[PBEsol on HSE06 geometries] monoclinic HfO2 in P21/c, Ba on Hf's site, charge -1, spin 1/2, about C1 symmetry (remark: this charge is never the stable one): integrated spin density summed over all Ba sites = 0.03 electrons, integrated spin density summed over all Hf sites = -0.01 electrons, integrated spin density summed over all O sites = 0.98 electrons